Computed values

compound & space group & system & theory & remark & result \\
\hline
Ba3SiO5 & I4/mcm & - & DD-RSH-CAM+SOC & - & calculated band gap 6.54 eV \\
In4S2Te3Se & P1, triclinic & - & r2SCAN & - & one-third of the trace of the high-frequency dielectric tensor 7.111; directionally averaged long-wavelength refractive index 2.667 \\
Pb3SSe2 & C2/m & - & B1WC & - & calculated band gap 0.85 eV \\
Na3AgI3Br & Pm-3m, cubic & - & vdW-DF-cx & doubtful & directionally averaged hole effective mass (harmonic mean) 0.464 m0 \\
TaS2 & R-3m, rhombohedral & shear strain of +2.25% between the [11-20] and [1-100] directions & rVV10 & - & density of states N(E) averaged over approximately E_F ± 0.2 eV 0.544 states/eV per atom; ⟨v_F⟩ 4.946 10⁵ m/s; strain energy 1.854 meV/atom; shearing stress (τ) 1.280 GPa \\
GaAlB2N4 & R3m, rhombohedral & pressure: 9 GPa & PET-OMAD-S (machine-learned potential) & - & orientation-averaged phonon thermal conductivity at 300 K 60.03 W/(m K); in-plane (⊥ c) lattice thermal conductivity at 300 K 76.83 W/(m K); directionally averaged lattice thermal conductivity at 300 K without isotope scattering 63.72 W/(m K) \\
Cd2AlBiO6 & R3, rhombohedral & - & M11-L & - & electron effective mass m* 0.15 m0 \\
CsRbHgF6 & P3m1, trigonal & - & HSE06 & - & formation energy -1.69 eV atom⁻¹ \\
Cd6HfO8 & Fm-3m, cubic & - & HLE16 & - & directionally averaged hole effective mass (harmonic mean) 1.203 m0 \\
LiCd2GaS4 & I-42m, tetragonal & - & HSE06 & - & calculated minimum direct band gap 3.057 eV \\
Al4Ga4P3As4Sb & Pm & - & r2SCAN & - & directionally averaged hole effective mass (harmonic mean) 0.259 m0; highest Gamma-point phonon wavenumber of the calculated cell 437.9 1/cm; enthalpy of mixing ΔH_mix from the Pm end members Ga8P3As4Sb and Al8P3As4Sb 3.935 meV/atom \\
Ag2HfCl6 & R-3, rhombohedral & - & LDA & - & directionally averaged hole effective mass (harmonic mean) 2.096 m0 \\
AlNbO4 & P2/c, monoclinic & biaxial ε_∥ = +2%, (100) plane & HSE06 & - & calculated minimum direct band gap 4.740 eV \\
Y2Ru2Zn & Immm & +1.2% shear strain between [010] and [100] & r2SCAN & - & mean NN distance 2.676 Å; d_min(Zn–first shell) 2.628 Å; first-shell Zn bond distance (max.) 2.644 Å \\
In4GaN5 & Imm2, orthorhombic & - & optB88-vdW & doubtful: it includes the strain energy of another functional's geometry & formation energy -0.22 eV atom⁻¹ \\
CsNa4Cl5 & Immm & - & DD-RSH-CAM+SOC & - & calculated band gap 8.25 eV \\
In4PSb3 & R3m, rhombohedral & - & PBEsol & - & volume 32.2 A^3/atom \\
InAl5N4P2 & P3m1, trigonal & - & PBEsol & - & density of states N(E) averaged over approximately E_F ± 0.4 eV 0.122 states/eV per atom \\
LaScP2 & R-3m, rhombohedral & - & HSE06 & - & density of states N(E) averaged over approximately E_F ± 0.2 eV 0.056 states/eV per atom \\
KBaBO3 & C2/m, monoclinic & - & r2SCAN & - & calculated density 4.219 g cm⁻³; mean NN distance 1.810 Å; cell parameter a 9.839 Å; lattice parameter b 5.835 Å; lattice constant c 6.600 Å; conventional unit-cell parameter β 102.2 ° \\
MgHgS2 & R3m, rhombohedral & pressure: 4 GPa & PET-OMAD-S+D3(BJ) (machine-learned potential) & - & volume 21.8 A^3/atom \\
BeZnSe2 & Pmc2_1, orthorhombic & - & r2SCAN & - & calculated density 4.859 g cm⁻³; mean NN distance 2.292 Å; cell parameter a 3.803 Å; lattice parameter b 6.639 Å; lattice constant c 6.290 Å; average Se-site bond length (4 nearest neighbors) 2.348 Å \\
TlPbTeI & R3m, rhombohedral & - & DSH & - & calculated band gap 1.58 eV \\
Ir2AlGa & Fm-3m, cubic & in the Ir2ZnGa lattice & r2SCAN & - & calculated band gap 0.00 eV \\